[PBEsol on r²SCAN+rVV10 geometries] unsupported 6-cation-layer Hf0.5Zr0.5O2 (-111) slab cleaved from the monoclinic P21/c phase, Hf and Zr in alternate planes, 2×1 cell, bare, doped with 2 La for Hf and 1 O vacancy per 88 Å² cell, dopants in the outermost cation layer (remark: the same calculation in r2SCAN+rVV10 missed its lab check): segregation energy from the film's middle (negative if favorable) = -1.687 eV per La
[one-shot HSE06 on r²SCAN+rVV10 orbitals and geometries] free-standing ZrO2 slab (parent phase: tetragonal P42/nmc, orientation: (101), cation layers: 6), bare, 1 La_Zr + 1 F_O per 45 Å² cell in the top cation layer, hkl on a = 3.6, b = 3.6, c = 5.2 Å (remark: the same calculation in r2SCAN+rVV10 missed its lab check): segregation energy from the film's middle (negative if favorable) = -2.003 eV per La